## SiI2OC(CH3)(CHC(CH3)(O))_ad → acac_ad + SiI2_ad on RuSi(110) (CsCl prototype, Ru/Si termination), acac: acetylacetonate
rev-vdW-DF2 results
O–Si distance in the transition state, breaking bond: 3.04 Å
ν_imag of the transition state (magnitude, slab frozen): 16 1/cm
net Bader charge on the adsorbate in the activated complex: -1.32 e
ZPE(TS) − ZPE(reactant state): -0.03 eV

## cation–anion co-doped tetragonal ZrO2 (P42/nmc) with Al on 12.5% of cation sites and F on 6.25% of anion sites, zero stress, one Zr28Al4O60F4 special quasirandom structure (SQS)
HSE06 on r²SCAN+rVV10 geometries results
remark: not checked against measurements
computed VBM–CBM gap (counting any defect levels): 5.68 eV

## reaction Ru(PhEt)(chd)* → Ru(chd)* + PhEt* on Ru(0001) precovered with 7.5 NH per nm², 1.59 nm² cell, PhEt: ethylbenzene, chd: 1,3-cyclohexadiene
rev-vdW-DF2 results
remark: this method missed its lab check on clean surfaces' barriers; DFT didn't follow the whole path
ETS − EIS, with the adsorbed reactant as initial state: 1.51 eV
transition-state energy referenced to the vapour-phase reactant: 0.53 eV

## hydroxyl-covered monoclinic HfO2(-111) with OH densities of 2.3 nm⁻² (terminal) and 2.3 nm⁻² (bridging), Cl atom (bonded to Zr) of intact adsorbed ZrCl4, areal coverage of 0.76 per square nanometer
r²SCAN+rVV10 results
remark: at best metastable, as a reacted form is lower; a bond of the surface opens
bond length d(Cl-Zr): 2.37 Å
height above the topmost non-hydrogen atom of the adsorbate-free surface: 2.8 Å

## CH3CHO on the Si-terminated IrSi(011) surface (axes b < a < c)
optB88-vdW//rev-vdW-DF2 results
remark: the same calculation in rev-vdW-DF2 missed its lab check
adsorption energy E_ads (negative = bound): -1.64 eV
formation energy taking CH4(g), H2O(g) and H2(g) as reference states: 0.85 eV

## Ti(CH3)2Cp adsorbed on Si-terminated C54-TiSi2(111)
optB88-vdW//rev-vdW-DF2 results
remark: the same calculation in rev-vdW-DF2 missed its lab check; some starts fell apart, so it may be short-lived
formation energy w.r.t. Ti(s) + CH4(g) + H2(g): 5.28 eV

## hfac* + NH3* → Hhfac* + NH2* on Rh(211), Hhfac: hexafluoroacetylacetone (enol), hfac: hexafluoroacetylacetonate
harmonic transition-state theory on r²SCAN+rVV10//rev-vdW-DF2 results
remark: the same calculation in rev-vdW-DF2 missed its lab check on barriers; a lower minimum lies just before the saddle; the slab's lower magnetic state isn't used
log10 of the forward rate constant in site⁻¹ s⁻¹ at 200 °C and unit coverages: 2.6
log10 of the forward rate constant in site⁻¹ s⁻¹ at 300 °C and unit coverages: 4.1
log10 of the forward rate constant in site⁻¹ s⁻¹ at 400 °C and unit coverages: 5.2

## NbAs (I41md, No. 109), isolated 1.77 nm thick (001) slab, asymmetric slab of 12 atomic layers, Nb-terminated top surface, 300 K, transport along the higher-conductivity in-plane <100> direction
RPBE on rescaled r²SCAN geometries results
remark: not checked against measurements
ballistic Landauer conductance per width: 6.20 G₀/nm
conductance per unit cross-section in the ballistic limit: 0.270 ×10¹⁵ S/m²
ballistic conductance per unit area normalised by its bulk value: 5.04
CRTA conductivity divided by the bulk value at identical τ: 3.71
majority-spin ballistic conductance fraction G_maj/(G_maj + G_min): 48 %

## amorphous In-Zn oxide (In:Zn = 5:1), O atom (bonded to 2 In and 1 Zn at 1.92 to 2.07 Å), defect-free, quenched sample 1
LAK on r²SCAN geometries results
remark: such values missed their lab check; a learned potential made the glass; the sign means little, as η is near 1
¹⁷O QCC (C_Q): 4.18 MHz

## arsenic incorporated at one Al lattice site 4.7 Å beneath the Al-terminated (001) surface of CuAl2 (θ)
BEEF-vdW on rescaled rev-vdW-DF2 geometries results
remark: the same calculation in rev-vdW-DF2 missed its lab check on pure metals
substitution energy E_sub with AsH3 gas minus 3/2 H2 as the As reservoir and solid Al as the Al reservoir: -0.11 eV

## amorphous 1:1:2 indium-gallium-zinc oxide, O atom (of a hydroxyl; neighbours Zn at 1.93 Å (which has 4 O), Ga at 1.99 Å (5 O); H at 0.991 Å; 0.99 Å from the defect) at interstitial H (charge -1; as a hydroxyl; nearest metals Zn at 2.3 Å, Zn at 2.3 Å, Ga at 2.5 Å, Ga at 2.8 Å and In at 3.0 Å)
LAK ΔSCF on r²SCAN geometries results
remark: a learned potential made the glass; metals trap two of the electrons, and in HSE06 such forms are almost never as stable as charge +1; without the cell's charged background, about 0.2 eV higher per unit of positive charge
O 1s core-level shift (CLS) from the mean O binding energy in the pristine film: 0.55 eV

## gas-phase reaction RuH2(CO)4 → RuH2(CO)3 + CO
a collision-limit estimate on r²SCAN-D4//PBE0-D3(BJ) results
remark: not checked against measurements
log10(k∞,max/s⁻¹) at 200 °C: -0.2
log10(k∞,max/s⁻¹) at 300 °C: 3.1
log10(k∞,max/s⁻¹) at 400 °C: 5.3

## non-crystalline Si2N2O with functional groups at areal densities of 1.7 nm⁻² (NH2), 3.4 nm⁻² (OH) and 3.4 nm⁻² (NH), etch step (*NH)2(*O)Si(OH) + HF(g) → (*NH)(*O)SiF(OH) + *NH2 (HF breaking the Si-N back bond, with a neighbouring group of the surface as the proton's relay), at the silicon atom that originally has 1.62 and 1.66 Å Si-O bonds and 1.70 and 1.73 Å Si-N bonds, losing the 1.70 Å bond, 1.18 nm² per cell
rev-vdW-DF2//r²SCAN+rVV10 results
remark: not checked against measurements; its edge-sharing tetrahedra may be unusually reactive; one patch of a glass that a learned potential made; one site of one small amorphous model; the surface is metastable, as it has a lower form
E(product) − E(separated reactants): 0.51 eV

## Ni3Si (Pm-3m), F migration by the interstitial mechanism, at the highest saddle for diffusion in three dimensions, F next to 4 Ni and 2 Si
r²SCAN results
remark: rough, from a coarse k-mesh
trace of the relaxation volume tensor: 16.2 Å3

## ZrRhGa (P-62m, No. 189), structure optimized with r2SCAN
PBEsol + Boltzmann transport with a constant mean free path results
remark: not checked against measurements
transverse ordinary magnetoresistance Δρ/ρ0 (three-axis mean, B × mean free path = 100 T·nm): 1.6 %
transverse ordinary magnetoresistance Δρ/ρ0 (three-axis mean, B × mean free path = 1000 T·nm): 50 %
orbital LMR at B × MFP = 100 T nm (mean of three axes): 0.58 %
orbital LMR at B × MFP = 1000 T nm (mean of three axes): 15 %

## B at the Σ5 (210)[001] symmetric tilt grain boundary in fcc Cu, substituting for Cu 1.1 Å from the boundary plane, one solute atom per 0.86 nm²
r²SCAN results
remark: this method missed its lab check
segregation energy relative to an interstitial site in bulk Cu (negative = favorable segregation): -1.33 eV

## RuAl (Pm-3m, No. 221), [1-10] step on the (110) surface, unreconstructed single-layer step, vicinal (2 2 -1) surface, terrace width 6.0 Å, most stable edge termination in PBEsol at mid-range chemical potentials, lowest-coordinated atom 7-fold Al, excess of 0.5 Al atoms per period relative to bulk plus terraces
PBEsol results
remark: the same calculation in r2SCAN+rVV10 missed its lab check
E_step per period (μ halfway between the pure-element limits): 190 meV
step formation energy β per unit length (chemical potentials halfway between the elemental limits): 45.1 meV/Å
ledge energy per edge period in equilibrium with a pure ruthenium reservoir: 497 meV
ledge energy per edge period in equilibrium with a pure aluminum reservoir: -117 meV

## α-Al2O3, bromine incorporated on the oxygen sublattice, defect charge +1, conc. 1E20 cm-3, w/o free-carrier scattering, directional avg.
PBEsol (partly with r²SCAN force constants) + T-matrix and Boltzmann transport results
remark: the same calculation in r2SCAN missed its lab check on dopants that give free carriers
phonon thermal conductivity at 300 K with the defect's mass mismatch but unchanged force constants: 30.1 W m-1 K-1

## bare (110) face of molybdenum, reaction MoCl5 → MoCl4* + Cl* at a full inhibitor layer of butyl(dimethylamino)dimethylsilane (bound by SiMe2(nBu)(NMe2) → SiC8H20N* + ½ H2; 2.0 per nm²), less one molecule per cell,, 1.54 nm² surface unit cell
optB88-vdW//r²SCAN+rVV10 results
remark: not checked against measurements; other bonds change too
ΔE, separated reactants → adsorbed products: -7.15 eV

## amorphous Ga-Zn oxide (Ga:Zn = 5:1), Ga atom (neighbours O at 1.87, 1.91, 2.01 and 2.17 Å; nearest metal Ga at 2.73 Å; 1.85 Å from the defect) with the most spin in its sphere at an O vacancy holding one H (charge 0; as H on metal; the missing O was bonded to 3 Ga and 1 Zn; nearest metals Ga at 1.6 Å, Ga at 1.9 Å, Ga at 2.3 Å, Zn at 2.7 Å and Ga at 3.4 Å)
r²SCAN results
remark: a learned potential made the glass; this form is never the stable one in HSE06
s-orbital spin population in the atom's PAW sphere: 0.109 electrons
p component of the local spin magnetization in the PAW sphere: 0.101 electrons
atomic d spin population ρd within the PAW radius: 0.008 electrons

## clean TiN(100), reaction Mo(cht)(CO)3 → C10H7MoO3* + H* (by C-H scission, on the surface's metal atoms; Mo(cht)(CO)3 = tricarbonyl(cycloheptatriene)molybdenum) at a full inhibitor layer of butylphosphonic acid (bound by BuPO3H2 → PC4H10O3* + ½ H2; 5.6 per nm²), less one molecule per cell,, 1.78 nm² surface unit cell
optB88-vdW//r²SCAN+rVV10 results
remark: not checked against measurements; from a constrained structure, not a true saddle; its electronic state is in doubt
barrier height measured from the adsorbed state: 4.48 eV

## a single Ir adatom on 4H-SiC(0001), with one H on each top Si atom
r²SCAN+rVV10 results
remark: the adatom is metastable, as it's lower once it enters or rearranges the surface; it has partly or wholly broken a bond of the surface
closest H separation at the energetically most favourable adsorption site: 1.58 Å
elevation above the unadsorbed surface's outermost atom at the energetically lowest site: 0.42 Å
Bader partial charge at the energetically preferred site: -0.53 e
adatom local spin magnetic moment, magnitude, by Hirshfeld analysis at the energetically most favourable site: 0.73 μB

## dissociative electron attachment to gas-phase ZrHF3 yielding F⁻ and ZrHF2
B2GP-PLYP-D3(BJ)//ωB97X-D3(BJ) results
remark: not checked against measurements
thermochemical onset at 0 K: 3.48 eV

## bare (110) face of tungsten, reaction Hf(OtBu)4 → Hf(OtBu)3* + OtBu* (Hf(OtBu)4 = tetrakis(tert-butoxo)hafnium) at a full inhibitor layer of butanethiol (bound by BuSH → C4H9* + S* + ½ H2; 2.7 per nm²), 1.48 nm² slab cell, gas phase at 10 Pa
transition-state theory on rev-vdW-DF2//r²SCAN+rVV10 results
remark: not checked against measurements; the inhibitors move aside, over an unknown barrier; with estimated vibrations
log k (base 10, k in s⁻¹) for the surface reaction from the adsorbed state at 250 °C: -22.2

## LaMg2Cu9 (P63/mmc, No. 194), structure optimized with r2SCAN
r²SCAN + Boltzmann transport with a constant mean free path results
remark: not checked against measurements
transverse ordinary magnetoresistance Δρ/ρ0 (three-axis mean, B × mean free path = 100 T·nm): 9.2 %
transverse ordinary magnetoresistance Δρ/ρ0 (three-axis mean, B × mean free path = 1000 T·nm): 160 %
orbital LMR at B × MFP = 100 T nm (mean of three axes): 3.1 %
orbital LMR at B × MFP = 1000 T nm (mean of three axes): 37 %

## polar orthorhombic (space group No. 29) HfO2 with Si on 6.25% of cation sites, the dopants arranged to fill adjacent cation planes normal to c in turn, unclamped Hf30Si2O64 supercell, homogeneous polarization inversion via centrosymmetric Pbcm, O shifting across the cation planes
PBEsol results
remark: the same calculation in r2SCAN+rVV10 missed its lab check; real films switch at far lower fields
ideal coercive field from the steepest point of the switching energy profile, forward: 25.3 MV/cm
backward intrinsic coercive field (maximum-slope estimate from the switching path): 25.8 MV/cm

## h-Al2Ti, (100) top surface, in-plane current perpendicular to [001], single crystal, fully diffuse surfaces, setting with a < b
r²SCAN + a Boltzmann size-effect model results
remark: not checked against measurements; its bulk resistivity comes from a calculation that missed its lab check
295 K resistivity of a 5 nm-thick film: 46.5 μΩ-cm
295 K resistivity of a 10 nm-thick film: 32.1 μΩ-cm
295 K resistivity of a 20 nm-thick film: 24.3 μΩ-cm

## HCl adsorbed on amorphous SiO2 with 4.1 F per nm², coverage 0.69 per nm², intact
RPA@PBEsol//r²SCAN+rVV10 results
remark: not checked against measurements; one small patch, and a learned potential made the glass; the surface is metastable, as it has a lower form
adsorption energy (negative if bound): -0.19 eV

## zinc-blende SiGe (F-43m), Ga on Si's site next to a vacancy of Si, an ordered alloy, net spin 1 μB at charge 0 and 0 μB at charge -1
r²SCAN results
remark: the same atoms are lower as another defect; the spin is unsure; may be a broken-symmetry spin state
configuration coordinate displacement ΔQ for the 0/-1 transition: 1.60 amu^½ Å
max. atomic displacement, 0/-1: 0.07 Å

## SiH2Cl adsorbed on Si-terminated TiSi(210) (axes b < c < a)
rev-vdW-DF2 results
net Bader charge of the adsorbate: -0.65 e
ΔΦ_ads at an area of 0.97 nm² per adsorbate: 0.19 eV
highest harmonic wavenumber of the adsorbate: 2095 1/cm

## oxygen vacancy (V_O) in amorphous indium gallium zinc oxide with In:Ga:Zn = 2:1:2, site-averaged
DD-PBE0 results
remark: a learned potential made the glass; may be too deep; leaves out levels buried in the valence band, so may be too shallow; some of its traps are shallow in r2SCAN, and may ionise in a larger cell
ε_def − E_CBM (occupied Kohn-Sham level), q = 0: -1.94 eV

## single Ag atom adsorbed on clean GaN(10-10)
transition-state theory on rev-vdW-DF2 with r²SCAN+rVV10's prefactor results
remark: the same calculation in r2SCAN+rVV10 missed its lab check on barriers; the prefactor is assumed, and may be tenfold off
hopping rate per path in the second easiest direction at 25 °C: 3700 s⁻¹
hopping rate per path in the second easiest direction at 100 °C: 220000 s⁻¹
hopping rate per path in the second easiest direction at 250 °C: 2.2e+07 s⁻¹
hopping rate per path in the second easiest direction at 400 °C: 2.9e+08 s⁻¹